{"formula": "Cd3HgS4", "sg": "#38", "xc": "vdW-DF3-opt1", "remark": "doubtful: it includes the strain energy of another functional's geometry", "E_form [eV per atom]": -0.59}
{"formula": "μ-W6Fe7(10-11) surface", "case": "8.0 Å slab", "xc": "r2SCAN meta-GGA", "remark": "doubtful", "surface energy per unit area [J/m²]": 3.19}
{"formula": "Zr4AuC2As", "sg": "#187", "case": "hafnium replacing zirconium (site 2 of 2), 1 out of 16", "xc": "r2SCAN+SOC", "remark": "doubtful: it includes the strain energy of another functional's geometry", "energy of substitution [eV]": 0.03}
{"formula": "CaMgPt2Al", "sg": "I-4m2", "case": "(100) surface, 8.2 Å film", "xc": "DFT (PBEsol)", "surface energy per unit area [J/m²]": 1.16}
{"formula": "CsZnBr3(001) surface", "sg": "#12", "case": "5.8 Å slab", "xc": "GAM", "IP [eV]": 6.40}
{"formula": "ScCu2AlGa2", "sg": "#66", "xc": "mBEEF", "remark": "doubtful: it includes the strain energy of another functional's geometry", "E_form [eV per atom]": -0.40}
{"formula": "NbWO5", "sg": "#129", "xc": "MS0", "E_form [eV per atom]": -2.38}
{"formula": "Ca2YZn3", "case": "(110) film, about 8 Å thick, with Sr for the outermost Ca", "xc": "DFT (PBEsol)", "N(E) within ~0.2 eV of EF [states/eV per atom]": 0.991}
{"formula": "Ti6C5F", "sg": "#12", "case": "neutral vacant carbon site (site 2 of 3), 36 atoms per supercell, pure elements as reference", "xc": "DFT (PBEsol)", "energy of formation [eV]": 1.93}
{"formula": "Cs2Pt2NiSe4", "sg": "#69", "case": "neutral vacant nickel site, 36 atoms per supercell, pure elements as reference", "xc": "HSE06 hybrid DFT", "remark": "doubtful: it includes the strain energy of another functional's geometry", "energy of formation [eV]": 2.51}
{"formula": "Fe3Ni3Pt8In2", "sg": "Fmm2", "xc": "DFT-LDA", "N(E) within ~0.4 eV of EF [states/eV per atom]": 0.879, "electron spin polarization in an energy window around EF [%]": -33.52, "largest atomic spin magnetic moment [Bohr magnetons]": 2.957}
{"formula": "Ti3Sn", "sg": "#221", "case": "platinum replacing titanium, 1 out of 24", "xc": "DFT (PBEsol)", "energy of substitution [eV]": -0.74}
{"formula": "In3GaSb4", "sg": "C2", "case": "neutral In vacancy (site 2 of 2), 24-atom cell", "xc": "HSE06 hybrid DFT", "N(E) within ~0.4 eV of EF [states/eV per atom]": 0.370}
{"formula": "Ta3W2Ru", "sg": "#123", "xc": "DFT (PBEsol)", "N(E) within ~0.2 eV of EF [states/eV per atom]": 0.545, "Hill-averaged shear modulus GH [GPa]": 99.68, "modulus of elasticity (Hill average) [GPa]": 266.2, "elastic modulus C11 [GPa]": 413.5, "elastic modulus C12 [GPa]": 215.3, "elastic modulus C13 [GPa]": 181.0}
{"formula": "Fe2PdNi2", "sg": "P4/mbm", "xc": "PBEsol+DMFT", "largest long-lived d-shell local moment in the paramagnetic state [Bohr magnetons]": 2.492, "maximum equal-time d-shell moment [Bohr magnetons]": 2.727}
{"formula": "Cu2SnTe3", "sg": "#8", "xc": "PET-MAD-S 1.6 (machine-learned potential)", "V/N [A^3/atom]": 28.7}